DFT results

According to HSE06 + one-dimensional multiphonon theory, the Ga-In pair (Ga_Si–In_Si) in diamond cubic silicon (Fd-3m) (net spin 1 μB at charge -1 and 0 μB at charge -2) (remark: the pair isn't bound at some charges; depends on where the coupling is taken; such values missed their lab check badly, and real capture can be far faster) has a direct nonradiative multiphonon electron capture cross section at room temperature, initial charge state -1 of 4.2e-19 cm², a direct nonradiative multiphonon electron capture cross section at T = 150 K, initial charge state -1 of 1e-19 cm², a direct nonradiative multiphonon electron capture cross section at T = 450 K, initial charge state -1 of 7.1e-19 cm², a Cn (300 K, direct multiphonon capture, defect charge q = -1 before capture) of 8.8e-12 cm³/s and a local Arrhenius activation energy of the electron-capture cross-section σn at about 300 K, trap charge -1 before capture of 0.04 eV.